{"compound": "cubic BAs", "space_group": "F-43m", "system": "Li on B's site", "method": "DD-RSH-CAM", "remark": "a charge may not be stable", "transition level above valence band (+1/0) [eV]": 0.39, "transition level below conduction band (+1/0) [eV]": 1.40, "transition level above valence band (0/-1) [eV]": 0.43, "transition level below conduction band (0/-1) [eV]": 1.37}